Calculated properties

compound	space group	system	functional	remark	result
monoclinic HfO2	P21/c	Sn on Hf's site next to interstitial N, charge -1, on the O site with 3 Hf at 2.04 to 2.14 Å	r2SCAN	-	Hf Bader charge (one atom, 5.4 Å from the defect center) 2.65 e; Hf Bader charge (one atom, 5.5 Å from the defect center) 2.64 e
α-cristobalite SiO2(101) with 4.9 single silanols per nm²	-	Hf atom (in C9H17HfN2O3; bonded to 2 N and C, and to 2 O of the surface) of the adsorbed product of the step O-Hf(C5H5)(NMe2)2* + O3 → O-Hf(NMe2)2(C5H5O3)* (earlier: HfCp(NMe2)3 binds at O-H and loses NMe2 as HNMe2), coverage 0.61 per nm²	r2SCAN on r2SCAN+rVV10 geometries	the product may have lower forms	ground-state Bader charge of Hf 2.39 e; Bader charge of Hf with the core hole (hole charge included) 2.38 e; Bader electrons gained by the adsorbate upon core-hole creation (overestimates the charge transfer) 0.22